{"formula": "hexagonal TiC", "sg": "P6/mmm", "xc": "HSE06", "computed bandgap [eV]": 0.0}
{"formula": "tetragonal AlB4N5", "sg": "I-4m2", "case": "-0.75% biaxial strain in the (001) plane", "xc": "r²SCAN", "strain perpendicular to the (001) plane [%]": 0.361}
{"formula": "HfVTi2N4", "sg": "I4/mmm", "xc": "N12", "remark": "not the ground state; doubtful", "formation energy from the elements [eV per atom]": -1.4}
{"formula": "Nb3CuN", "sg": "Pm-3m", "xc": "PBEsol", "formation energy from the elements [eV per atom]": -0.4}